1. FrLi3Cl4 (space group Cmcm, No. 63): r²SCAN m_e* 0.44 m0
2. C15H11NO2S (space group P-1, No. 2): r2SCAN+rVV10 m_e* 9.20 m0
3. K3Nd(C2O4)3·3H2O (space group P-1, No. 2): r2SCAN+rVV10 m_e* 42.00 m0
4. LiTl3Zr2S6 (space group C2/m, No. 12): r²SCAN m_e* 1.30 m0
5. RTA (RbTiO(AsO4)): r²SCAN m_e* 6.70 m0
6. KLiS (space group P4/nmm, No. 129): r²SCAN m_e* 0.39 m0
7. RbTlBiBr6 (space group P312): r2SCAN+rVV10 m_e* 4.00 m0
8. SrPuO3 (space group Imma, No. 74): r²SCAN m_e* 8.40 m0
9. LiSrSb (space group Pnma, No. 62): r2SCAN+rVV10 m_e* 0.43 m0
10. K3Sc3TiS8 (space group R-3m, No. 166): r²SCAN m_e* 1.90 m0
11. MgPu2Br6 (space group C2/m): r2SCAN+rVV10 m_e* 7.80 m0
12. Tl3Cd2I7 (space group Pbam, No. 55): r2SCAN+rVV10 m_e* 0.30 m0
13. Tl2MnCrS4 (space group Fddd, No. 70): r2SCAN+rVV10 m_e* 1.50 m0
14. LiAuF4 (space group C2/c, No. 15): r²SCAN m_e* 3.80 m0
15. Rb4Ca3H10 (space group I4/mmm, No. 139): r²SCAN m_e* 0.84 m0
16. Sr3PbTe4 (space group Pmmm, No. 47): r2SCAN+rVV10 m_e* 0.19 m0
17. Sr2YTaO6 (space group P2_1/c, No. 14): r²SCAN m_e* 0.91 m0
18. HoErO2Se (space group P2_1/m, No. 11): r²SCAN m_e* 0.77 m0
19. Ba2Ti6O11N2 (space group Cm, No. 8): r²SCAN m_e* 2.40 m0
20. Ba2VH6 (space group Fm-3m, No. 225): r²SCAN m_e* 0.92 m0
21. TlScIn2Br6 (space group R-3, No. 148): r2SCAN+rVV10 m_e* 1.20 m0
22. RbHoSnBr6 (space group P312, No. 149): r2SCAN+rVV10 m_e* 1.50 m0
23. Rb2NbBr5Cl (space group I4mm): r2SCAN+rVV10 m_e* 1.70 m0
24. ordered SI0.5Cl0.5 (space group P-1, No. 2): r2SCAN+rVV10 m_e* 2.20 m0
25. C14H19BrO4 (space group P2_1, No. 4): r2SCAN+rVV10 m_e* 5.90 m0
26. TiTeSe4 (space group Imma, No. 74): r2SCAN+rVV10 m_e* 0.53 m0
27. K5SiO4(OH) (space group C2/m, No. 12): r²SCAN m_e* 0.53 m0
28. Fe2OF3 (space group Cmcm, No. 63): r2SCAN+U m_e* 4.90 m0
29. Al2VCl8 (space group C2/c, No. 15): r2SCAN+U+rVV10 m_e* 14.00 m0
30. C11H11N3O2 (space group P-1, No. 2): r2SCAN+rVV10 m_e* 7.30 m0
31. Na3Cd2SbS6 (space group C2/m, No. 12): r²SCAN m_e* 0.97 m0
32. Tl3I2Cl (space group C2/c): r2SCAN+rVV10 m_e* 0.42 m0